Computed values

ZnZr6Cl12 (space group R-3) / r2SCAN meta-GGA / volume: 25 Å³ per atom
V3CrCoB4 (space group Cm) / r2SCAN meta-GGA / volume: 9 Å³ per atom